hexagonal wurtzite Al0.67Sc0.33N(0001) slab between the Ti-terminated (111) surfaces of two TiN electrodes shorted together, 10-cation-layer monodomain film, minority cations ordered in zigzag chains, sharp interfaces, NaCl-type TiN electrodes strained to the film lattice, layer index increasing in the direction of the polarization by r²SCAN+rVV10 (remark: not checked against measurements; the electrode is strained by up to 5.6%) => cation ⟨q_Bader⟩ in cation layer 7 2.23 e, cation ⟨q_Bader⟩ in cation layer 8 2.23 e, cation ⟨q_Bader⟩ in cation layer 9 2.22 e, cation ⟨q_Bader⟩ in cation layer 10 1.75 e
CH3CH2CH* → CH3CH2C* + H* on Ni/Si-terminated NiSi(111) by harmonic transition-state theory on rev-vdW-DF2 (remark: this method missed its lab check on barriers) => log10 of the forward rate constant in s⁻¹ at 200 °C 2.6, log10 of the forward rate constant in s⁻¹ at 300 °C 4.5, log10 of the forward rate constant in s⁻¹ at 400 °C 5.9, log10 of the reverse reaction rate per site in s⁻¹ at unit coverages and 300 °C 3.6
interstitial O2 molecule in amorphous In-Ga-Zn oxide (In:Ga:Zn = 1:1:4), EF = E_CBM, with respect to O2(g), site bordering a void, geometry at charge 0: spin-triplet O2, both O atoms without metal bonds by HSE06 (remark: a learned potential made the glass; not checked against measurements, and a related check on crystals missed; without dispersion; one site in one model) => E_f (q = 0) 0.51 eV, E_f (q = -1) -0.28 eV, E_f (q = -2) -0.56 eV
a-Ta2O5 with a surface OH coverage of 4.7 per nm², reaction O-H* + Ru(tmm)(CO)3 → O-Ru(CO)3(tmm·H)* (Ru(tmm)(CO)3 = tricarbonyl(trimethylenemethane)ruthenium) at a full inhibitor layer of aniline (bound by aniline + OH* → C6H6N* + H2O; 3.9 per nm²), less one molecule per cell,, lateral cell area 1.27 nm², under 10 Pa of gas by transition-state theory on optB88-vdW//r²SCAN+rVV10 (remark: not checked against measurements; one patch of a glass that a learned potential made; the product can fall back, so it assumes a further step that takes 1 s; the slab has a lower form; with estimated vibrations) => log10 of the net rate per site in s⁻¹ at 150 °C, for this reaction in the absence of competing ones -6.7, log10 of the net rate per site in s⁻¹ at 250 °C, for this reaction in the absence of competing ones -8.0, log10 of the net rate per site in s⁻¹ at 350 °C, for this reaction in the absence of competing ones -9.0
amorphous ternary oxide containing gallium and zinc in a mole ratio of 5 to 1, O atom (bonded to 1 Ga and 3 Zn; 2.85 Å from the defect) at an O vacancy holding two H (charge 0; as two H on metals; the missing O was bonded to 2 Ga and 2 Zn; nearest metals Zn at 1.8 Å, Ga at 2.0 Å, Ga at 2.1 Å, Zn at 2.3 Å and Ga at 3.3 Å) by r2SCAN (remark: such values missed their lab check; a learned potential made the glass; the sign means little, as η is near 1) => oxygen-17 quadrupolar coupling C_Q 3.54 MHz, electric-field-gradient (EFG) asymmetry η 0.90
CsCl-type NiAl(110) / about 10 Å of melt-quenched W2N / CsCl-type NiAl(110) junction, lowest-E of 3 small models, layers in order from the bottom up, parallel close-packed rows by RPBE (remark: the same calculation in r2SCAN missed its lab check; a learned potential made the glass; the film has reacted with the leads) => rigid W_sep at the weakest rigid cut 2.46 J/m2, W_sep (relaxed) at the weakest rigid cut 1.27 J/m2, rigid work of separation (between the lower NiAl and the W2N) 2.46 J/m², rigid work of separation (between the W2N and the upper NiAl) 3.62 J/m²
the gas-phase abstraction SiH2Cl2 + SiH3 → SiH2Cl + SiH3Cl by transition-state theory with Eckart tunneling on PW6B95-D3(BJ)//ωB97X-D3(BJ) => decadic logarithm of the reaction rate constant in cm³ per molecule per second at 100 °C in the high-pressure limit -21.7, decadic logarithm of the reaction rate constant in cm³ per molecule per second at 200 °C in the high-pressure limit -19.9, decadic logarithm of the reaction rate constant in cm³ per molecule per second at 300 °C in the high-pressure limit -18.6, decadic logarithm of the reaction rate constant in cm³ per molecule per second at 400 °C in the high-pressure limit -17.8
interstitial H in amorphous In-Ga-Zn oxide (In:Ga:Zn = 5:1:6), 162-atom sample no. 1, Fermi level at the conduction band minimum, against ½H2 by HSE06 (remark: a learned potential made the glass; not checked against measurements; the trap may ionise in a larger cell; includes a lasting rearrangement of the glass) => formation energy of a hydroxyl with two nearby trapped electrons at the most stable site in charge state -1 0.49 eV
gaseous CH2(SiMe3)2, name: bis(trimethylsilyl)methane by PBE0-D3(BJ)//ωB97X-D3(BJ) => ionisation energy (vertical) 9.27 eV, adiabatic IP 8.49 eV
InGaZnO4 (R3m) with Zr on 6.25% of the Ga sites (7.7×10²⁰ cm⁻³), crystal with Ga and Zn in separate layers, periodic array of neutral dopants, at the undoped r2SCAN lattice, no spin-orbit coupling by TASK on r²SCAN geometries (remark: the same calculation in HSE06 missed its lab check) => band-filling shift of the absorption edge for as many electrons in the rigid bands of the dopant-free host 0.922 eV, optical mass m_opt of the unperturbed host bands filled to the same electron concentration 0.402 m₀, bare plasma frequency ωp of the pristine host under rigid-band n-type doping to the same carrier density 1.62 eV
β-Si3N4(0001) terminated with 6.0 NH2 and 6.0 NH groups per nm², reaction N-SiH2(NEt2)* + H → N-SiH2* + HNEt2 (ligand's removal by a hydrogen atom; following N-H* + SiH2(NEt2)2 → N-SiH2(NEt2)* + HNEt2; the grafted Si is bonded to one NH of the surface), 1.50 nm² slab cell by rev-vdW-DF2//r²SCAN+rVV10 (remark: not checked against measurements; the saddle covers only part of the step) => activation barrier relative to the adsorbed state 0.23 eV, relative energy of the transition state (zero = separated reactants) 0.18 eV, Ea,rev (from adsorbed products) 0.23 eV
one additional Zn atom in normal-density a-SiO2 (bond-switching model), q = +1, ensemble mean over amorphous models, lowest-energy site in each by r2SCAN (remark: the glass is a bond-switching model) => Bader effective charge of Zn, positive for electron loss 0.81 e, total magnetic moment 1 Bohr magnetons